Simulation summary

Formula, Case, Functional, Remark, Initial-state contribution to the defect-induced O 1s binding-energy shift of an atom 3.5 Å from the defect's center [eV]
SiO2/4H-SiC stack with (0001) and (000-1) interfaces (model 2), "C dangling bond (backed by three Si) (charge -1; 0.8 Å into the 4H-SiC from the interface at the C face (000-1) of 4H-SiC; nearest its centre are C at 0.0 Å, Si at 1.8 Å and Si at 1.8 Å) in a stack", PBEsol on HSE06 geometries, atoms' shifts narrowly missed their lab check; one small model of the interface, -0.59